Computed values

| Formula | System | Method | Remark | Result |
|---|---|---|---|---|
| slab model of the monoclinic ZrO2 (010) surface (P21/c, free-standing, 6 cation layers) | with 1 × (O added as a peroxide) on each face per 27 Å² cell | one-shot HSE06 on r2SCAN+rVV10 orbitals and geometries | not checked against measurements; the k-mesh can miss a band edge | electron affinity from the bulk CBM, averaged over both surfaces 3.51 eV |
| a free-standing (001) film of 4 cation layers cut from tetragonal (P42/nmc) Hf0.5Zr0.5O2 | indexed on a 3.6 × 3.6 × 5.2 Å cell, Hf and Zr in alternate planes, with 2 H2O taken up on each face per 26 Å² cell | r2SCAN+rVV10 | not checked against measurements; it may have no barrier to the lower form; sensitive to the arrangement of H; only metastable; the k-mesh can miss a band edge | electron affinity χ referenced to the bulk CBM on the side with the higher vacuum level 1.22 eV; depth of the bulk conduction band minimum below vacuum on the lower-vacuum-level side 0.65 eV |